Calculated properties

a free-standing (011) film of 8 cation layers cut from monoclinic (P21/c) HfO2, bare
functional: r²SCAN+rVV10
remark: not checked against measurements
cation sublattice layer spacing L1–L2 (L1 at the surface, both faces averaged): 1.253 angstrom
cation sublattice layer spacing L2–L3 (L1 at the surface, both faces averaged): 2.273 angstrom
cation sublattice layer spacing L3–L4 (L1 at the surface, both faces averaged): 1.472 angstrom
cation sublattice layer spacing L4–L5 (L1 at the surface, both faces averaged): 2.177 angstrom

Pca2_1 ZrO2 (001) slab in vacuum (6 cation layers), polar axis along c, 1×2 cell, OH⁻ added to the positive face and H⁺ to the negative face, 2 of each per 53 Å² cell
functional: r²SCAN+rVV10
remark: not checked against measurements
interlayer spacing between cation layers 1 and 2 (numbered from the positively polarized surface): 2.430 angstrom
interlayer spacing between cation layers 2 and 3 (numbered from the positively polarized surface): 2.535 angstrom
interlayer spacing between cation layers 3 and 4 (numbered from the positively polarized surface): 2.527 angstrom
interlayer spacing between cation layers 4 and 5 (numbered from the positively polarized surface): 2.558 angstrom
interlayer spacing between cation layers 5 and 6 (numbered from the positively polarized surface): 2.570 angstrom